First-principles data

- Mg₂TeSe in I4̄2d, #122, (102) slab: r2SCAN+rVV10 ionization potential 6.13 eV
- Rh6CuAl5 in Cmmm, (132) surface: r2SCAN work function 4.76 eV
- MgCu5 in R32, interstitial B: r2SCAN (remark: sensitive to the k-mesh) binding energy of one added B atom -1.07 eV
- US₂O₉ in P1̄, #2: r2SCAN+rVV10 bulk modulus 35 GPa
- ScAsO₄ in P2/c, #13, elements: metals: HSE06 energy of the cheapest swap of two unlike atoms 1.99 eV
- antiperovskite Ca₃GeN, without spin polarization: r2SCAN formation energy -0.86 eV per atom
- Tl₃YS₃ in P2₁/m, #11: r2SCAN+rVV10 bulk modulus 24 GPa
- ThGeSe in I4/mmm, #139: r2SCAN formation energy -1.45 eV per atom